Calculated properties

When the (010) surface plane of Cu₂GeSe₃ (Cc) (17.9 Å film) is calculated with LDA, the electron affinity (EA) is 4.90 eV. When the (11-20) surface of SrCdF4 (R-3m) (7.9 Å film) is calculated with GGA-PBEsol, the electron affinity (EA) is 2.70 eV. When a sheet of alpha-SnO (P4/nmm) (2 layers) is calculated with rev-vdW-DF2, the electron affinity (EA) is 3.55 eV. Experiment gives SnO (P4/nmm) an electron affinity of 3.8 eV (printed film about 4 nm thick, UPS). When the (100) surface plane of BaCdSbF (P4/nmm) (4.6 Å film) is calculated with PBE+D3(BJ), the electron affinity (EA) is 2.97 eV. When the (100) surface plane of Rb₂CdCl₄ (I4/mmm) (7.8 Å film) is calculated with r²SCAN, the electron affinity (EA) is 2.49 eV. When the (11-20) surface plane of InGaAlAs₃ (P3m1) (8.2 Å film) is calculated with HSEsol, the electron affinity (EA) is 3.89 eV. When a (010) film of KO₃Cl (about 8 Å thick, with S for the outermost O) is calculated with LDA, the electron affinity (EA) is 3.03 eV. When the (11-20) surface of Ga2Al3As3Sb2 (R3m) (8.3 Å film) is calculated with revPBE+D3(BJ), the electron affinity (EA) is 4.00 eV. When the (11-20) surface plane of ScTlS₂ (P6₃/mmc) (3.7 Å film) is calculated with r²SCAN, the electron affinity (EA) is 3.08 eV. We ran RPBE+D3 on a sheet of BiTeCl (P6₃mc) (1 layer) (remark: doubtful) and found that its electron affinity (EA) is 4.88 eV. We ran HSE06@PBE on a sheet of In₂SbI (P6₃mc) (3 layers) (remark: doubtful) and found that its electron affinity (EA) is 3.75 eV. When a (11-20) film of B₂NP (about 7 Å thick (on the ordered crystal's own axes), with Sb for the outermost P) is calculated with PBEsol+D3, the electron affinity (EA) is 4.04 eV. We ran GGA-PBE on the (110) surface plane of zinc blende AlSb (11.0 Å film) and found that its electron affinity (EA) is 4.26 eV. Measurements on the (110) surface of AlSb (F-43m) find an electron affinity of 3.65 eV (single crystal, (110) face, photoelectric threshold minus gap). When a sheet of BiTeI (P3m1) (2 layers) is calculated with PBE+D4 (remark: doubtful), the electron affinity (EA) is 3.84 eV. We ran SCAN on the (11-20) surface plane of ScGaN₂ (P3m1) (10.2 Å film) and found that its electron affinity (EA) is 2.37 eV. We ran GGA-PBE on the (010) surface of HfTiO4 (P21/m) (7.3 Å film) and found that its electron affinity (EA) is 3.93 eV. When a (0001) film of Al₂O₃ (about 11 Å thick) is calculated with GGA-PBEsol, the electron affinity (EA) is 1.76 eV. When a sheet of Ga₂SeS is calculated with HSE (remark: doubtful), the electron affinity (EA) is 3.66 eV. When the (100) surface plane of AlSc₄N₅ (I4/m) (13.9 Å film) is calculated with vdW-DF-C09, the electron affinity (EA) is 3.08 eV. When the (110) surface plane of Pb₂TeS (P4/mmm) (9.4 Å film) is calculated with HSE03, the electron affinity (EA) is 3.89 eV. We ran GGA-PBE on the (11-20) surface of MgCdTe2 (P3m1) (4.5 Å film) and found that its electron affinity (EA) is 2.75 eV. We ran HSE06@PBE on the (001) surface of anatase HfO2 (I41/amd) (13.2 Å film) and found that its electron affinity (EA) is 1.76 eV. Experimentally, HfO2 (phase not stated) has an electron affinity of 2.7 eV. We ran GGA-PBE on the (11-20) surface plane of Hg₂STe (R3m) (6.6 Å film) and found that its electron affinity (EA) is 4.39 eV. When the (11-20) surface of In3GaAlP5 (R3m) (6.1 Å film) is calculated with GGA-PBEsol, the electron affinity (EA) is 4.83 eV. When a sheet of Hf₂Sn₂S₃Se₅ (Cm) (1 layer) is calculated with r²SCAN+D3(BJ), the electron affinity (EA) is 5.13 eV. When the (11-20) surface plane of MgCdZn₂S₄ (P3m1) (9.8 Å film) is calculated with GGA-PBEsol, the electron affinity (EA) is 3.73 eV. When a sheet of Al₂TeSe (R3m) (2 layers) is calculated with LDA (remark: doubtful), the electron affinity (EA) is 3.98 eV. We ran PBE+D4 on the (100) surface plane of CsRbO₂ (Imm2) (8.4 Å film) and found that its electron affinity (EA) is 1.01 eV. We ran TPSS on the (10-10) surface plane of hexagonal CsCdBr₃ (13.7 Å film) and found that its electron affinity (EA) is 2.58 eV. We ran r²SCAN on the (10-10) surface of Sn3PtTe8 (P-3m1) (3.7 Å film) and found that its electron affinity (EA) is 4.63 eV. We ran GGA-PBEsol on the (11-20) surface plane of HgAs₂O₆ (P-31m) (7.4 Å film) and found that its electron affinity (EA) is 4.92 eV. We ran r²SCAN on the (11-20) surface of In4GaAs5 (R3m) (4.2 Å film) and found that its electron affinity (EA) is 3.53 eV.